First-principles data

- monoclinic ZrO2, Pb_Zr, charge +1, spin 1/2, about C1 symmetry, nucleus: Zr with 7 O at 2.08 to 2.23 Å, 2.08 Å from the atom with the most spin: r2SCAN on HSE06 geometries e²qQ/h (⁹¹Zr) -34.3 MHz, net unpaired spin inside the atomic Voronoi polyhedron -0.018 electrons